1. RhPSe (Pmn2_1): r2SCAN C11 245 GPa, C12 135 GPa, C13 67.9 GPa, C22 237 GPa, C23 76.5 GPa, C33 349 GPa
2. Eu3Y(PO4)4 (Cm): r2SCAN E_f -3.05 eV/atom
3. CsMnH3 (P63/mmc): r2SCAN shifted to the HSE06 gap ordinary refractive index at 589 nm 1.94, refractive index along the c axis at 589 nm 2.24
4. Li10N3Br (P-6m2): r2SCAN nitrogen electric field gradient (Vzz) -0.71 ×10²¹ V/m², quadrupole asymmetry parameter for nitrogen 0.20, absolute value of the nuclear quadrupole coupling constant of nitrogen 0.350 MHz, highest pure quadrupole resonance frequency of nitrogen 0.280 MHz, bromine electric field gradient (Vzz) 2.05 ×10²¹ V/m², quadrupole asymmetry parameter for bromine 0.00
5. Y4PTeSe2 (P2/m): r2SCAN+rVV10 interband imaginary permittivity ε″ at 3 eV 3.8, interband imaginary permittivity ε″ at 5 eV 8.5
6. Rb2HfGe3O9 (P6_3/m): r2SCAN+SOC magnitude of the valence-band spin splitting 0.00 meV, valence-band spin-splitting strength αv 0.00 eV Å, spin splitting ΔCB 0.00 meV, spin-splitting parameter α of the conduction band 0.00 eV Å
7. FrK5Cl6 (C2/m): r2SCAN+rVV10 Bader volume averaged over Fr sites 42.4 Å³, Bader volume averaged over K sites 21.9 Å³, Bader volume averaged over Cl sites 39.6 Å³
8. Ba8Au2S (C2/m): r2SCAN shortest Ba–S distance 3.11 Å, shortest Ba–Au distance 3.26 Å
9. Sc3RuB7 (Cmcm): r2SCAN shortest B–B distance 1.76 Å, shortest Ru–B distance 2.24 Å, shortest Sc–B distance 2.47 Å
10. Ba2InWO6 (I4/mmm): r2SCAN+U Bader volume averaged over Ba sites 21.9 Å³, Bader volume averaged over In sites 10.9 Å³, Bader volume averaged over W sites 9.5 Å³, Bader volume averaged over O sites 13.0 Å³
11. BaGa2GeO6 (C2/c): r2SCAN convex hull distance ΔE_hull 102 meV/atom, E_coh 5.07 eV/atom, crystal density 4.85 g cm⁻³
12. Ti4Nb3 (I4/mmm): r2SCAN product of resistivity and electron mean free path along the least favourable axis 36.3 ×10⁻¹⁶ Ω m²